Computed values

## amorphous InGaZnO4, Ga atom (bonded to 4 O; 3.70 Å from the defect) at an O vacancy (charge +2; the missing O was bonded to 3 In and 1 Ga; nearest metals In at 2.2 Å, Ga at 2.2 Å, In at 2.4 Å, In at 2.9 Å and Zn at 3.5 Å)
DFT (r2SCAN) results
remark: such values missed their lab check; a learned potential made the glass
⁷¹Ga QCC (C_Q): -13.7 MHz
quadrupole asymmetry parameter η: 0.65

## a-In–Ga–Zn–O with cation ratio In:Ga:Zn = 1:1:2, Ga atom (bonded to 4 O; 2.63 Å from the defect) at an O vacancy (charge +2; the missing O was bonded to 1 In, 1 Ga and 2 Zn; nearest metals Zn at 2.4 Å, Zn at 2.4 Å, Ga at 2.6 Å, Zn at 3.3 Å and Ga at 3.4 Å)
LAK on r2SCAN geometries results
remark: such values missed their lab check; a learned potential made the glass; includes a lasting rearrangement of the glass
⁷¹Ga QCC (C_Q): 27.4 MHz

## amorphous Ga₂O₃, Ga atom (bonded to 4 O; 3.50 Å from the defect) at an O vacancy holding one H (charge +1; as H on metal; the missing O was bonded to 3 Ga; nearest metals Ga at 1.7 Å, Ga at 2.5 Å, Ga at 2.6 Å, Ga at 3.6 Å and Ga at 3.6 Å)
HSE06 on r2SCAN geometries results
remark: such values missed their lab check; a learned potential made the glass; includes a lasting rearrangement of the glass
⁷¹Ga QCC (C_Q): -37.8 MHz

## a-In–Ga–Zn–O with cation ratio In:Ga:Zn = 1:3:2, Ga atom (bonded to 4 O; 3.97 Å from the defect) at interstitial H (charge +1; as a hydroxyl; nearest metals Zn at 2.4 Å, Zn at 2.5 Å, In at 2.6 Å, Zn at 2.7 Å and Zn at 3.0 Å)
LAK on r2SCAN geometries results
remark: such values missed their lab check; a learned potential made the glass; the sign means little, as η is near 1
⁷¹Ga QCC (C_Q): -17.4 MHz

## a-In–Ga–Zn–O with cation ratio In:Ga:Zn = 4:1:1, Ga atom (bonded to 4 O at 1.83 to 1.98 Å), defect-free, melt-quenched sample 4
HSE06 on r2SCAN geometries results
remark: such values missed their lab check; a learned potential made the glass
⁷¹Ga QCC (C_Q): -26.1 MHz

## a-Ga-Zn-O (cation ratio Ga:Zn = 5:1), Ga atom (bonded to 4 O; 3.23 Å from the defect) at an O vacancy (charge 0; the missing O was bonded to 2 Ga and 2 Zn; nearest metals Zn at 1.6 Å, Ga at 1.6 Å, Zn at 2.2 Å, Ga at 2.3 Å and Ga at 3.2 Å)
DFT (r2SCAN) results
remark: such values missed their lab check; a learned potential made the glass
⁷¹Ga QCC (C_Q): 11.1 MHz
quadrupole asymmetry parameter η: 0.33

## a-In–Ga–Zn–O with cation ratio In:Ga:Zn = 1:4:1, Ga atom (bonded to 6 O; to 5 O without the defect; 3.71 Å from the defect) at an O vacancy (charge +2; the missing O was bonded to 1 In and 2 Ga; nearest metals Ga at 2.1 Å, Ga at 2.3 Å, Ga at 2.5 Å, In at 2.9 Å and Ga at 2.9 Å)
LAK on r2SCAN geometries results
remark: such values missed their lab check; a learned potential made the glass
⁷¹Ga QCC (C_Q): -20.2 MHz

## amorphous In-Ga-Zn oxide (In:Ga:Zn = 1:2:1), Ga atom (bonded to 4 O; 2.85 Å from the defect) at interstitial H (charge -1; as H on metal; nearest metals Zn at 1.6 Å, In at 1.9 Å, Ga at 2.8 Å, In at 2.9 Å and In at 2.9 Å)
LAK on r2SCAN geometries results
remark: such values missed their lab check; a learned potential made the glass; usually not the lowest form at this charge
⁷¹Ga QCC (C_Q): 10.1 MHz

## amorphous Ga-Zn oxide (Ga:Zn = 1:5), Ga atom (bonded to 4 O; 3.92 Å from the defect) at interstitial H (charge -1; as H on metal; nearest metals Zn at 1.6 Å, Zn at 2.7 Å, Zn at 2.8 Å, Zn at 3.0 Å and Zn at 3.2 Å)
DFT (r2SCAN) results
remark: such values missed their lab check; a learned potential made the glass; usually not the lowest form at this charge; includes a lasting rearrangement of the glass
⁷¹Ga QCC (C_Q): 22.7 MHz
quadrupole asymmetry parameter η: 0.26